Simulation summary

We ran BEEF-vdW on rev-vdW-DF2 geometries on an ordered monolayer of the phosphonic acid C12H27O3P (R-PO(OH)2 → RPO3H* + ½ H2, R = dodecyl) on bare (110)-oriented copper surface (4.46 molecules per square nanometre, with 2 in the computational cell) (remark: not checked against measurements) and found that its work function of the bare surface is 4.65 eV.
We ran r2SCAN+rVV10 on one He atom in amorphous As2Se3 (at one cell's bottleneck, centred 2.32 Å from the nearest atom of the undisturbed glass, closest contact He to As 2.68 Å, at the transition state) (remark: a learned potential made the glass) and found that its highest harmonic frequency from the guest-only partial Hessian is 380 cm-1 and its 2nd highest harmonic normal-mode frequency of the gas species with the glass network fixed is 300 cm-1.
When a single Ga atom adsorbed on Fe(100) is calculated with transition-state theory on RPBE (remark: the same calculation in r2SCAN+rVV10 missed its lab check on barriers), the hopping rate per path in the easiest direction at 25 °C is 34 s⁻¹, the hopping rate per path in the easiest direction at 100 °C is 5900 s⁻¹, the hopping rate per path in the easiest direction at 250 °C is 2.1e+06 s⁻¹ and the hopping rate per path in the easiest direction at 400 °C is 5.3e+07 s⁻¹.
When an H atom (neighbours Zn at 1.73 Å (which has 3 O), In at 1.94 Å (5 O); nearest O at 2.70 and 2.75 Å) at an O vacancy holding one H (charge 0; as H on metal; the missing O was bonded to 1 In and 2 Zn; nearest metals Zn at 1.6 Å, In at 2.1 Å, In at 2.5 Å, Ga at 3.0 Å and Zn at 3.0 Å) in In-Ga-Zn oxide (amorphous, 1:1:4 metal atomic ratio) is calculated with r2SCAN meta-GGA (remark: not checked against measurements; a learned potential made the glass; this form is never the stable one in HSE06), the Fermi contact term of the ¹H hyperfine interaction is 116 MHz, the principal value of A(¹H) with the smallest magnitude is 112 MHz, the principal ¹H hyperfine coupling constant of intermediate magnitude is 114 MHz and the ¹H hyperfine coupling tensor principal component (largest in magnitude) is 121 MHz.
When Zn-Hf co-doped wurtzite AlN with 8.33% Zn and 8.33% Hf on the cation sites (film orientation (0001), -1% biaxial strain, single quasi-random Al40Zn4Hf4N48 supercell, lowest unconstrained path located for switching 48 formula units) is calculated with DFT (PBEsol) (remark: not checked against measurements), the polarisation switching barrier is 87.4 meV per formula unit.
When atomic I on Si-terminated tetragonal MoSi2(112) with 2.4 (CH3)3CN per nm² preadsorbed (supercell area of 1.65 nm²) is calculated with r2SCAN+rVV10//rev-vdW-DF2 (remark: the same calculation in rev-vdW-DF2 missed its lab check on clean surfaces; the clean surface's cell may differ in width), the change in adsorption energy relative to the clean surface (positive = weaker binding) is 0.19 eV.
When the ligand transfer F* + Si(CH3)4 → CH3* + SiF(CH3)3, which hands CH3 to a top Ga atom (originally bonded to 3 N and 3 F) on GaN(0001):F (3 F per 4 top Ga) (1.40 nm² supercell) is calculated with r2SCAN+rVV10 (remark: other bonds change too; the polar slab has an unscreened field), the zero-point energy correction to the reaction energy, from separated reactants to separated products is -0.01 eV.
We ran DFT-LDA on Sr5Ti4O13:Pb (Ruddlesden-Popper structure, 1 Pb in place of Sr per 2 f.u.) (relaxed to zero stress, space group P1, axes of the undistorted Ruddlesden-Popper cell, a ≤ b) (remark: the same calculation in PBEsol on the r2SCAN+rVV10 structure missed its lab check) and found that its electronic dielectric constant along a is 6.17, its electronic dielectric constant ε∞ along b is 6.13 and its c-axis electronic dielectric constant is 5.98.
When Mn_Ti in rutile (titanium dioxide) (M_tot = 3 μ_B at q = 0, M_tot = 4 μ_B at q = -1) is calculated with HISS (remark: depends on the cell's size; such values missed their lab check), the vertical luminescence energy for conduction-band electron capture, initial defect charge 0 is 1.11 eV and the E_opt (vertical), electron photoionization to the conduction band from charge -1 is 3.64 eV.
When an O atom (bonded to 1 In and 3 Zn; 3.75 Å from the defect) at interstitial H (charge -1; as a hydroxyl; nearest metals Zn at 2.2 Å, Zn at 2.4 Å, Zn at 2.5 Å, Zn at 2.5 Å and Zn at 2.6 Å) in amorphous In-Zn oxide (In:Zn = 1:3) is calculated with r2SCAN meta-GGA (remark: not checked against measurements; a learned potential made the glass; it may ionize in a larger cell; metals trap two of the electrons, and in HSE06 such forms are almost never as stable as charge +1; without the cell's charged background, about 0.2 eV higher per unit of positive charge; with the core hole its sign may differ), the O 1s binding energy shift in the initial-state approximation, relative to the O mean in the pristine film is 0.24 eV and the O 1s binding energy shift in the initial-state approximation, relative to the same atom without the defect is 0.49 eV.
We ran PBEsol on HSE06 geometries on Sn_Si-Te_Si in silicon-I (S = 1/2 center, net charge +1, symmetry ~C3v) (remark: probably depends on the cell's size) and found that its total net spin on silicon atoms is 0.94 electrons, its total net spin on tin atoms is 0.04 electrons and its total net spin on tellurium atoms is 0.02 electrons.
We ran RPBE on grain boundary diffusion of P along the Σ7 (321)[-111] symmetric tilt boundary in fcc Rh (remark: the same calculation in r2SCAN missed its lab check) and found that its substitutional P energy relative to the most stable P site there is 0.10 eV, its relative energy of the substitutional P–vacancy pair on Rh sites, referenced to the most stable P state there is 0.76 eV and its interstitial or interstitialcy P defect energy, with the most stable P state there as zero is 0.00 eV.
We ran HSE06 on r2SCAN geometries on an added Ni atom in a-SrTiO3 (in charge state +3, EF = (E_VBM + E_CBM)/2, averaged over the most favourable site per cell) (remark: not checked against measurements; a learned potential made the glass) and found that its solution energy relative to a free Ni atom is -2.58 eV.
When diffusion of Mn through the fcc Ir lattice is calculated with RPBE (remark: the same calculation in r2SCAN missed its lab check), the activation energy for diffusion (including any defect formation energy) is 3.98 eV.
We ran r2SCAN on r2SCAN+rVV10 geometries on the adsorbed product of the step SiCl3* → SiCl2* + Cl* (earlier: Si2Cl6 dissociates at its bond to SiCl3; SiCl3 = trichlorosilyl) on bare β-Si3N4(0001) (coverage 0.67 per nm²) (remark: the surface is metastable, as it has a lower form; the product may have lower forms) and found that its adsorption-induced vacuum level shift ΔE_vac (relative to the surface without adsorbate) is 0.43 eV.
When the etch step (*O)2SiF2 + HF(g) → (*O)SiF3 + *OH (HF breaking the Si-O back bond, with a neighbouring group of the surface as the proton's relay; once the site has reacted with 1 HF) on (10-10) face of α-quartz SiO2 carrying 7.6 vicinal silanol groups per nm² (cell area 1.31 nm²) is calculated with r2SCAN+rVV10, the ZPE(TS) − ZPE(adsorbed reactant) is -0.01 eV, the ZPE(TS) − ZPE(separated reactants) is 0.07 eV, the vibrational zero-point correction to ΔE_ads of the unreacted molecule is 0.08 eV and the ΔZPE_rxn (separated reactants → product) is 0.09 eV.